Simulation summary

Formula  Case  Theory  Remark  Integrated IR absorption intensity per cell, polarised along the surface normal [km/mol]
OH-terminated α-cristobalite SiO<sub>2</sub>(101) with 4.9 single Si-OH groups per nm²  band of the O-H stretch of OH bonded to Hf (the lower in wavenumber of 2 such; one mode per cell) at the reacting site after the step Hf-O-H* + SiMe3(NMe2) → Hf-O-SiMe3* + HNMe2 (earlier: HfCl4 binds at O-H and loses Cl as HCl, then H2O replaces the grafted group's Cl with OH, releasing HCl (three times)), simulation cell of 1.6 nm²  r²SCAN+rVV10  not checked against measurements; the product may have lower forms  16